## reaction CH3OH* + I* → CH3O* + HI* on Mo(110) precovered with 5.3 I per nm², in-plane cell area 1.12 nm²
RPBE//rev-vdW-DF2 results
remark: not checked against measurements; the layer rearranges into a higher form than its reference, and a lower one may exist
reaction energy (each species adsorbed separately): 0.84 eV

## ScBr2* dissociation into ScBr* + Br* on ScSi(010) (Sc/Si termination, c < a < b setting)
optB88-vdW//rev-vdW-DF2 results
remark: this method puts whole depositions too far uphill
reaction energy (each species adsorbed separately): 0.72 eV

## MgF2(110) surface, ligand transfer F* + AlCl3 → Cl* + AlFCl2, which hands Cl to a top Mg atom (originally bonded to 5 F), surface area of 1.58 nm² per cell
RPBE//r2SCAN+rVV10 results
remark: not checked against measurements; the ligand ends on another atom
reaction energy (from the separated reactants to the separated products): 0.31 eV

## the reaction AlH(CH3)2Cl* + RuCl3* → Al(CH3)2Cl* + RuHCl3* on Al/Ru-terminated RuAl(110)
rev-vdW-DF2 results
remark: this method puts whole depositions too far uphill
reaction energy (each species adsorbed separately): -0.66 eV

## the reaction Si2H6* → 2 SiH3* on Si-terminated Mo3Si(110) precovered with 7.4 Br per nm², 1.35 nm² cell
r2SCAN+rVV10//rev-vdW-DF2 results
remark: not checked against measurements; the layer rearranges into a higher form than its reference, and a lower one may exist; an adsorbed state may be short-lived
reaction energy (each species adsorbed separately): 0.70 eV

## N(CH3)3* → CH3N(CH2)CH3* + H* on the Al-terminated NiAl(100) surface
optB88-vdW//rev-vdW-DF2 results
remark: not checked against measurements
reaction energy (each species adsorbed separately): -0.77 eV

## H/Ge(100)-(2×1) with H-Ge-Ge-H dimers, etch step (*Ge)2(*GeH)GeBr + HBr(g) → (*Ge)(*GeH)GeBr2 + *GeH (HBr breaking the Ge-Ge back bond), simulation cell of 1.28 nm²
HSE06-D3(BJ)//r2SCAN+rVV10 results
remark: not checked against measurements
reaction energy (from the separated reactants to the product): 0.07 eV

## *CHCHC → *CHC + *CH on the Si-terminated (110) facet of Mo5Si3
rev-vdW-DF2 results
remark: not checked against measurements
reaction energy (each species adsorbed separately): 0.10 eV

## decomposition of surface-bound CH2CHCH(CH2)O to surface-bound CH2CCH(CH2)O and hydrogen adatom on Rh(100)
optB88-vdW//rev-vdW-DF2 results
remark: not checked against measurements
reaction energy (each species adsorbed separately): 0.30 eV

## reaction Ir(cod)(Cp)* + O* → Ir(cod)* + cyclo[CH(O)CHCHCHCH]* on Ir(100), cod: 1,5-cyclooctadiene
r2SCAN+rVV10//rev-vdW-DF2 results
remark: this method puts whole depositions too far uphill
reaction energy (each species adsorbed separately): -3.45 eV

## amorphous SiO2 with 4.1 OH per nm², reaction O-H* + O-InEt2* → (O)2InEt* + C2H6 (later ligand exchange; following O-H* + InEt3 → O-InEt2* + C2H6; the grafted In is bonded to one O and one OH of the surface), 1.45 nm² cell
rev-vdW-DF2//r2SCAN+rVV10 results
remark: not checked against measurements; one patch of a glass that a learned potential made
reaction energy (to the separated products): 0.11 eV
reaction energy (to the separated products, at the best site found): 0.05 eV
reaction energy (to the adsorbed products, before desorption): -0.12 eV
desorption energy of the gaseous product: 0.23 eV

## hydroxylated monoclinic HfO2(-111), with 2.3 terminal OH and 2.3 bridging OH per nm², reaction O-H* + GeCl4 → O-GeCl3* + HCl (first ligand exchange), 1.31 nm² cell
rev-vdW-DF2//r2SCAN+rVV10 results
remark: not checked against measurements; other bonds change too
reaction energy (from the separated reactants to the separated products): -0.21 eV
reaction energy (from the separated reactants to the adsorbed products, before desorption): -0.81 eV
desorption energy of the gaseous product: 0.59 eV

## silicon-rich hydrogenated amorphous silicon nitride (SiN:H) with 13% H (modelled as Si52N56H16), reaction Si-H + HBr → Si-Br + H2 of one molecule with one Si-H bond, mean over 3 typical bonds
r2SCAN on r2SCAN+rVV10 geometries results
remark: the same calculation in r2SCAN+rVV10 missed its lab check on reaction energies; the glass is a bond-switching model
reaction energy (from the free gas and the empty glass, with the by-product removed to the gas, negative if favourable): -0.18 eV

## the reaction HfCp2(NH)* + H* → HfCp(NH)* + CpH* on Hf/N-terminated HfN(100)
r2SCAN+rVV10//rev-vdW-DF2 results
remark: this method puts whole depositions too far uphill; an adsorbate's ring lies on the surface, and has nearly left its metal
reaction energy (each species adsorbed separately): 0.37 eV

## amorphous InGaZnO4, reaction Ga-O + H2O → Ga-OH + H-O of one molecule with one Ga-O bond, at one 1.91 Å bond picked for a low transition state, with the attacked Ga bonded to 5 O, and the leaving O to 2 Ga and 1 In at angles of 104° and 105° to the bond
rev-vdW-DF2 on r2SCAN+rVV10 geometries results
remark: the same calculation in r2SCAN+rVV10 missed its lab check on reaction energies; a learned potential made the glass; other bonds change too; the search is unsure in glasses with a metal
reaction energy (from the free gas and the empty glass, negative if favourable): -0.41 eV

## the reaction CH2C(C)O* → CH2CC* + O* on Al/Cu-terminated η2-CuAl(001) (axes b < c < a)
RPBE//rev-vdW-DF2 results
remark: not checked against measurements
reaction energy (each species adsorbed separately): 0.00 eV

## amorphous Si2N2O surface bearing 1.7 NH2 groups, 3.4 OH groups and 3.4 NH groups per square nanometer, etch step (*NH)(*O)SiF2 + HF(g) + HF(g) → (*NH)SiF3 + *OH + HF(g) (HF breaking the Si-O back bond, with a second HF as the proton's relay; once the site has reacted with 1 HF), the Si atom with initial neighbours F 1.58 Å, F 1.60 Å, O 1.62 Å, N 1.68 Å, cleaving its 1.62 Å bond, 1.18 nm² slab cell
RPBE//r2SCAN+rVV10 results
remark: not checked against measurements; one patch of a glass that a learned potential made; one site of one small amorphous model; the surface is metastable, as it has a lower form
reaction energy (from the separated reactants to the separated products, at the best site found): -0.83 eV

## the reaction SiH4* → SiH3* + H* on Si/Ti-terminated C54-TiSi2(131) (axes a < b < c)
RPBE//rev-vdW-DF2 results
remark: not checked against measurements
reaction energy (each species adsorbed separately): -0.57 eV

## the reaction Al(C2H5)I2* → Al(C2H5)I* + I* on Al/Cu-terminated θ-CuAl2(101)
rev-vdW-DF2 results
remark: this method puts whole depositions too far uphill
reaction energy (each species adsorbed separately): -0.06 eV

## the reaction Ti(CH3CH(CH2)O)(CH3CH(CH3)O)3* → Ti(CH3CH(CH3)O)3* + CH3CH(CH2)O* on Si/Ti-terminated Ti5Si3(0001)
rev-vdW-DF2 results
remark: this method puts whole depositions too far uphill; the program warned about an electronic state
reaction energy (each species adsorbed separately): -1.02 eV

## otherwise clean Si(001)-2×1 with rebonded SB steps, reaction GeH3* → GeH2* + H* (decomposition of an adsorbed fragment; the group's H moves to a surface Si atom that is two bonds from its site, and its Ge atom bonds to a surface Si atom that is bonded to its site) at two neighbouring rebonded atoms at a step's foot (Si-GeH3 and Si-H), 4.73 nm² cell
HSE06-D3(BJ)//r2SCAN+rVV10 results
remark: not checked against measurements; a bare dimer is flat rather than buckled in some state; its electronic state is in doubt; the steps were kept buckled, though a level form with spins is lower in some methods
reaction energy: -0.83 eV

## non-crystalline GeS2, reaction Ge-S + HBr → Ge-Br + H-S of one molecule with one Ge-S bond, lowest value found among bonds of this type
r2SCAN on r2SCAN+rVV10 geometries results
remark: the same calculation in r2SCAN+rVV10 missed its lab check on reaction energies; a learned potential made the glass; the attacked bond doesn't fully break
reaction energy (from the free gas and the empty glass, negative if favourable): -0.79 eV

## CCHCHCHCC* → CCHCHCHC* + C* on Pt(111)
rev-vdW-DF2 results
remark: not checked against measurements
reaction energy (each species adsorbed separately): -0.42 eV

## Si3H8* → SiH3SiH2* + SiH3* step on a mixed Ru/Si-terminated CsCl-type RuSi(110) slab carrying 14.4 extra Si atoms per nm², in-plane cell area 0.97 nm²
rev-vdW-DF2 results
remark: not checked against measurements; the surface itself rearranges
reaction energy (each species adsorbed separately): -0.54 eV

## hydroxylated tetragonal SrTiO3(001), SrO-ended, with 3.3 OH that bridge two Sr and 3.3 lattice OH per nm², etch step *Sr + *OH + HF(g) + HF(g) → *Sr-F + HF(g) + H2O(g) (HF turning OH into H2O, with a second HF as the proton's relay, with its F going to Sr), 1.21 nm² cell
rev-vdW-DF2//r2SCAN+rVV10 results
remark: not checked against measurements; the surface is metastable, as it has a lower form
reaction energy (from the separated reactants to the separated products, at the best site found): -0.75 eV

## amorphous Ta3N5, reaction Ta-N + NH3 → Ta-NH2 + H-N of one molecule with one Ta-N bond, at one 2.08 Å bond picked as typical, with the attacked Ta bonded to 6 N, and the leaving N to 4 Ta at angles of 99°, 103° and 110° to the bond
r2SCAN on r2SCAN+rVV10 geometries results
remark: the same calculation in r2SCAN+rVV10 missed its lab check on reaction energies; a learned potential made the glass; other bonds change too; the search is unsure in glasses with a metal; the molecule splits at another bond first; the attacked bond doesn't fully break; the search may have missed a lower form
reaction energy (from the free gas and the empty glass, negative if favourable): 1.93 eV

## reaction NH* + O* → OH* + N* on Si-terminated CoSi2(111) precovered with 9.9 N per nm², in-plane cell area 1.12 nm²
optB88-vdW//rev-vdW-DF2 results
remark: not checked against measurements; the surface itself rearranges; the layer rearranges into a higher form than its reference, and a lower one may exist; an adsorbed state may be short-lived; may include a further rebuilding of the surface
reaction energy (each species adsorbed separately): -0.47 eV

## OH-covered bixbyite In2O3(111), bridging OH site density 3.4 per nm², reaction O-InMe2* + OH → O-InMe(OH)* + Me (ligand's substitution by a radical; following O-H* + InMe3 → O-InMe2* + CH4; the grafted In is bonded to one O and one OH of the surface), A = 1.78 nm² per surface cell
RPBE//r2SCAN+rVV10 results
remark: not checked against measurements
reaction energy (from the separated reactants to the separated products, at the best site found): -1.53 eV
reaction energy (from the separated reactants to the adsorbed products, before desorption): -1.17 eV

## reaction NiCp(NO)* → Ni(NO)* + (Cp)* on Ni(111)
rev-vdW-DF2 results
remark: this method puts whole depositions too far uphill; a ligand is bound by another atom than usual
reaction energy (each species adsorbed separately): -0.12 eV

## Si0.5Ge0.5(100)-(2×1) slab with every dimer atom bonded to a single F, etch step (*Ge)GeF3 + F(g) → *Ge• + GeF4(g) (F• breaking the last Ge-Ge back bond; once the site has reacted with 2 F2), surface area of 1.22 nm² per cell
r2SCAN+rVV10 results
remark: not checked against measurements; one random arrangement of the alloy; other bonds change too
reaction energy (from the separated reactants to the separated products): -2.67 eV
reaction energy (from the separated reactants to the adsorbed products, before desorption): -3.32 eV
desorption energy of the gaseous product: 0.65 eV

## SiBrCH3* → CH3* + SiBr* on the Si-terminated HfSi(210) surface (b < c < a)
RPBE//rev-vdW-DF2 results
remark: not checked against measurements
reaction energy (each species adsorbed separately): 1.03 eV

## amorphous Hf2Si2O5N2, reaction Si-N + HCl → Si-Cl + H-N of one molecule with one Si-N bond, at one 1.78 Å bond picked for a low product and as typical, with the attacked Si bonded to 3 O and 1 N, and the leaving N to 3 Si at angles of 116° and 120° to the bond
rev-vdW-DF2 on r2SCAN+rVV10 geometries results
remark: the same calculation in r2SCAN+rVV10 missed its lab check on reaction energies; a learned potential made the glass; the search is unsure in glasses with a metal; the molecule falls apart with no barrier
reaction energy (from the free gas and the empty glass, negative if favourable): -0.91 eV